zinc-blende CdS (F-43m); r2SCAN; clamped-ion permittivity ε∞ computed with the r2SCAN functional 5.50; vs observed: electronic permittivity 5.27 (zincblende)
BaZrN₂ (P4/nmm); r2SCAN; clamped-ion permittivity ε∞ computed with the r2SCAN functional 6.76
Ba₅OS₄ (R3̄m); r2SCAN; clamped-ion permittivity ε∞ computed with the r2SCAN functional 4.40
NaIn₃As₂Se₂ (P4̄m2); r2SCAN; clamped-ion permittivity ε∞ computed with the r2SCAN functional 7.64
LiAsSe₂ (Cc); r2SCAN; clamped-ion permittivity ε∞ computed with the r2SCAN functional 11.15
melilite-type Ca₂MgGe₂O₇; r2SCAN; clamped-ion permittivity ε∞ computed with the r2SCAN functional 2.97
Cu₂CdSiSe₃S (Cm); r2SCAN; clamped-ion permittivity ε∞ computed with the r2SCAN functional 7.97
Cd₅Se₄S (I4̄m2); r2SCAN; clamped-ion permittivity ε∞ computed with the r2SCAN functional 6.35
AgInTeSe (I2₁2₁2₁); r2SCAN; clamped-ion permittivity ε∞ computed with the r2SCAN functional 9.15
K2CuTaSe4 (Fddd); r2SCAN; clamped-ion permittivity ε∞ computed with the r2SCAN functional 4.53
Pb₃TiO₅ (P2₁); r2SCAN; clamped-ion permittivity ε∞ computed with the r2SCAN functional 5.29
Zn2Si2AsP3 (C2); r2SCAN; clamped-ion permittivity ε∞ computed with the r2SCAN functional 9.84
Mg₃Zn₁₂SnSe₁₆ (I4̄m2); r2SCAN; clamped-ion permittivity ε∞ computed with the r2SCAN functional 6.29
Aurivillius-phase CaBi₂Nb₂O₉; r2SCAN; clamped-ion permittivity ε∞ computed with the r2SCAN functional 5.45
NiSi3P4 (I-42m); r2SCAN; clamped-ion permittivity ε∞ computed with the r2SCAN functional 16.01
RbAgHfTe₃ (P2₁/m); r2SCAN; clamped-ion permittivity ε∞ computed with the r2SCAN functional 8.47